{"compound": "Pt₂Ni₉Ge", "space_group": "I4/mmm", "system": "I4/mmm order with 56% unlike pairs", "method": "DFT (r2SCAN)", "electronic density of states near the Fermi level (within about 0.4 eV) [states/eV per atom]": 0.948, "spin polarisation near the Fermi level [%]": -56.67, "highest spin moment of any atom [μB]": 0.803, "E − E(P4/mmm ordering) [meV per atom]": 0.401}
{"compound": "ZrB12", "space_group": "Fm-3m", "system": "-1.2% biaxial strain in the (111) plane", "method": "DFT-LDA", "electronic density of states near the Fermi level (within about 0.4 eV) [states/eV per atom]": 0.100}
{"compound": "Ti7Ni6", "space_group": "R-3m", "system": "-0.75% biaxial strain in the (0001) plane", "method": "BEEF-vdW", "electronic density of states near the Fermi level (within about 0.4 eV) [states/eV per atom]": 1.235}
{"compound": "Hf₂Zr₂RuRh₃", "space_group": "Cm", "method": "hybrid DFT (HSE06)", "electronic density of states near the Fermi level (within about 0.4 eV) [states/eV per atom]": 0.325}
{"compound": "YRu3AlSn", "space_group": "P63/mmc", "system": "+3.6% biaxial strain in the (0001) plane", "method": "r²SCAN+D3(BJ)-ATM", "electronic density of states near the Fermi level (within about 0.4 eV) [states/eV per atom]": 1.036, "elastic strain energy [meV per atom]": 35.83, "average in-plane stress (σ_xx + σ_yy)/2 (tensile > 0) [GPa]": 8.206}
{"compound": "Fe₂Ru₉Pd", "space_group": "P4/mmm", "method": "DFT (r2SCAN)", "remark": "doubtful", "electronic density of states near the Fermi level (within about 0.4 eV) [states/eV per atom]": 1.026, "spin polarisation near the Fermi level [%]": 1.21, "highest spin moment of any atom [μB]": 2.726}
{"compound": "Ti4Ag3AuHg8", "space_group": "I4/mmm", "method": "DFT (PBEsol)", "electronic density of states near the Fermi level (within about 0.4 eV) [states/eV per atom]": 0.851, "spin polarisation near the Fermi level [%]": 13.08, "highest spin moment of any atom [μB]": 1.052}
{"compound": "Sr₄Ru₂CoNiSi₄", "space_group": "C2", "method": "DFT (PBEsol)", "electronic density of states near the Fermi level (within about 0.4 eV) [states/eV per atom]": 0.646, "E − E(I-42m ordering) [meV per atom]": 4.759}
{"compound": "Hf₂TaNbS₈", "space_group": "P3m1", "method": "hybrid DFT (HSE06)", "electronic density of states near the Fermi level (within about 0.4 eV) [states/eV per atom]": 0.283}
{"compound": "C3H6N10Te3", "space_group": "P1", "system": "at 2 GPa", "method": "DFT (r2SCAN)", "electronic density of states near the Fermi level (within about 0.4 eV) [states/eV per atom]": 0.131}
{"compound": "Rh₂AgGe", "space_group": "P4/mmm", "system": "P4/mmm order with 33% unlike pairs", "method": "SCAN", "electronic density of states near the Fermi level (within about 0.4 eV) [states/eV per atom]": 0.459}
{"compound": "Ni3PtAu2Cu9", "space_group": "Cm", "method": "hybrid DFT (HSE06)", "electronic density of states near the Fermi level (within about 0.4 eV) [states/eV per atom]": 0.251, "spin polarisation near the Fermi level [%]": -6.96, "highest spin moment of any atom [μB]": 0.950}